Calculated properties

hybrid DFT (HSE06) run on Zr₂NiAl₈ (No. 123) (remark: without LO-TO splitting) finished: top optical phonon = 382 cm⁻¹
DFT-PBEsol run on Cu₂GaBSe₄ (No. 82) finished: elastic Debye temperature = 324.9 K
DFT (r2SCAN) run on NiSe (nickel selenide) (No. 131) finished: density of states within about 0.4 eV of the Fermi level = 0.692 states/eV per atom, highest zone-centre vibration of the computed cell = 313.3 cm⁻¹
hybrid DFT (HSE06) run on Al₄PAs₃ (No. 38), under an applied pressure of 2 GPa finished: calculated band gap = 1.94 eV
optB88-vdW run on HfSSe (No. 164) finished: volume = 24.0 Å³ per atom
hybrid DFT (HSE06) run on MgCd₃S₄ (No. 160), biaxially strained by -4.5% in the (101̄0) plane (remark: without LO-TO splitting) finished: top optical phonon = 387 cm⁻¹
DFT-PBEsol run on CsRbK₂I₄ (No. 10), under an applied pressure of 2 GPa finished: volume = 41.7 Å³ per atom
HSE12s run on Zn₄Sn₃GeN₈ (No. 1) finished: volume = 12.8 Å³ per atom
hybrid DFT (HSE06) run on Fr₂CuBr₅ (No. 123) (remark: doubtful: it relaxed to a cell whose proportions differ from the given one's by over 8%) finished: lowest optical phonon at the zone centre (negative if imaginary) = 25.06 cm⁻¹
DFT-PBEsol run on Mg2YNbO6 (R3) finished: elastic constant C33 = 214.2 GPa, elastic constant C44 = 73.00 GPa, Poisson's ratio (Hill average) = 0.280, longitudinal speed of sound in a polycrystal = 7.138 km/s, transverse speed of sound in a polycrystal = 3.948 km/s, elastic Debye temperature = 579.5 K
hybrid DFT (HSE06) run on PdNi₂Sn (No. 123) finished: elastic constant C33 = 235.5 GPa, elastic constant C44 = 92.50 GPa, Poisson's ratio (Hill average) = 0.315, longitudinal speed of sound in a polycrystal = 5.112 km/s, transverse speed of sound in a polycrystal = 2.655 km/s, elastic Debye temperature = 369.5 K
DFT-PBEsol run on Sc₂GeSe (No. 166) finished: resistivity at 300 K = 23.2 μΩ cm
DFT (LDA) run on BaPdHgIn (No. 160) finished: density of states within about 0.2 eV of the Fermi level = 0.534 states/eV per atom, mean Fermi velocity = 5.113 10⁵ m/s
hybrid DFT (HSE06) run on TiIr5P (P4/mmm) finished: bulk modulus = 323 GPa
SOGGA run on InAl2NAs2 (Imm2), -1.5% biaxial strain in the (100) plane finished: calculated smallest direct gap = 0.233 eV
DFT (r2SCAN) run on Si6GeCSn4 (C2), +1.2% biaxial strain in the (001) plane (remark: without LO-TO splitting) finished: top optical phonon = 554 cm⁻¹
DFT-PBEsol run on ZrTiAu (I4mm) finished: volume = 18.5 Å³ per atom
PBEsol+DMFT run on Ru₂O₃ (ruthenium(III) oxide) (No. 15) finished: largest lasting moment of a d shell in the paramagnet = 0.309 μB, largest instantaneous moment of a d shell = 1.394 μB, mass enhancement of the quasiparticles = 1.425
DFT (LDA) run on YLuTa₂O₈ (No. 5) (remark: doubtful: it includes the strain energy of another functional's geometry) finished: energy of formation = -3.62 eV per atom
DFT-PBEsol run on Fr₂RbK₃H₆ (No. 8) finished: volume = 25.9 Å³ per atom
DFT-PBEsol run on RbCaH₂F (No. 123), uniaxially strained by +1.6% along [100] (remark: without LO-TO splitting) finished: top optical phonon = 1141 cm⁻¹
DFT-PBEsol run on RbKLi2Se2 (P4mm), -3% biaxial strain in the (110) plane (remark: without LO-TO splitting) finished: top optical phonon = 374 cm⁻¹
DFT-PBEsol run on Li₂In₂Se₃Te (No. 5), fixed Li₂Ga₂Se₃Te cell (remark: without LO-TO splitting) finished: top optical phonon = 430 cm⁻¹
hybrid DFT (HSE06) run on BaNiSnSb (No. 63) finished: calculated band gap = 0.00 eV
DFT-PBEsol run on TaNb₂Ru₃Ni₃Cu₃ (No. 2) finished: energy of formation = -0.19 eV per atom
DFT-PBEsol run on NbTiMo₂Si₄ (No. 6) finished: bulk modulus = 200 GPa
PET-OMat-S (machine-learned potential) run on Sc₃Zn₂Ga (No. 164), biaxially strained by +1.6% in the (0001) plane finished: volume = 19.4 Å³ per atom
DD-r2SCANH run on CdMg₄O₅ (No. 119), [001]–[100] shear strain: +6.75% finished: calculated band gap = 4.83 eV
DFT-PBEsol run on La₇GaO₁₂ (No. 1) (remark: doubtful) finished: hole mass (harmonic mean over directions) = 5.286 m_e
MACE-MPA-0+D3(BJ) (machine-learned potential) run on CaOBr (C2/m) finished: volume = 21.9 Å³ per atom
r2SCAN+D3(BJ)-ATM run on CsB₂NbO₆ (No. 166) finished: static permittivity = 10.7
hybrid DFT (HSE06) run on PtNi₂Zn (No. 119) finished: energy of formation = -0.38 eV per atom